DFT results

| Compound | Space group | Functional | Shear modulus [GPa] | Tensile modulus [GPa] | measured |
|---|---|---|---|---|---|
| cubic Mg$_{2}$Ge | - | r2SCAN meta-GGA | 50 | 115 | shear modulus = 46.8 GPa (Voigt average from measured stiffnesses) |
| monoclinic sodium hafnium sulfide NaHf$_{3}$S$_{6}$ | C2/m, monoclinic | r²SCAN+rVV10 | 27 | 65 | - |
| cubic Ag-Cd-In compound Ag$_{4}$CdIn | F-43m, cubic | r2SCAN meta-GGA | 17 | 47 | - |
| tetragonal Dy-Au-In compound DyAuIn$_{2}$ | I4/mmm, tetragonal | r2SCAN meta-GGA | 33 | 86 | - |